First-principles data

DFT-PBEsol predicts that a neutral Al vacancy (4-fold site) in BaAl4 (I4/mmm) (25-atom cell) has a density of electronic states g(E) within roughly 0.4 eV on either side of the Fermi level of 0.333 states/eV per atom. r2SCAN+D3(BJ) gives a sheet of Sn3ZnO4 (Pmm2) (1-layer) (remark: doubtful: it includes the strain energy of another functional's geometry) a formation enthalpy of -1.3 eV/atom. PW91 gives a sheet of SnGeCr2Te6 (remark: doubtful) an E_vac − E_CBM of 4.6 eV. DFT (LDA) predicts that WGeSi(010) surface (Cmcm) (d_slab = 16.1 Å) (remark: doubtful: it includes the strain energy of another functional's geometry) has a γ_surf of 2.3 J/m^2.